Computed values

rVV10 run on Sb10Se3 in R-3m, Br incorporated on the Se sublattice (Br_Se) (6-fold site), 1/12 substitution finished: density of states within about 0.4 eV of the Fermi level = 0.228 states/eV per atom